Formula, Space group, System, Theory, (ρλ)_c [10⁻¹⁶ Ω m²]
Au3Ni, "P4/mmm, #123", -, r²SCAN, 10.16
W5Cu, P4/mmm, on the lattice of Nb5Cu, PBEsol, 11.85
Al3ZnBa, "I4mm, #107", -, r²SCAN, 25.96
AuAgAl2, P4/mmm, -, r²SCAN, 19.11
Sc4MgAg, P4/mmm, -, r²SCAN, 21.64
GaZn2Hf3, "P-3m1, #164", -, r²SCAN, 15.13
Pd2ZrCa, "P4/mmm, #123", -, r²SCAN, 15.46
CuNb4Sc, "P4/mmm, #123", -, PBEsol, 19.41